DFT results

8-formula-unit SrTiO₃ perovskite supercell with 4 Ba substituted for Sr, one quasi-random cell, (111) film clamped to the lattice of SrRuO3, space group Cc, pseudocubic axes a ≤ b ≤ c, single domain at 0 K and fixed strain | DFT (LDA) (remark: the same calculation in r2SCAN+rVV10 missed its lab check; for one orientation of the dopants; seems to include a switch that may be irreversible; the cell is polar, so this may be a frozen ferroelectric's response; r2SCAN+rVV10 missed a lab check of how strain shifts anatase's soft mode; omits the quantum motion that keeps real SrTiO3 non-polar) | polarization induced by 1 MV/cm (normal to the film, in the softer sense) 41.31 μC/cm² | energy density stored at 1 MV/cm (normal to the film, in the softer sense) 4.91 J/cm³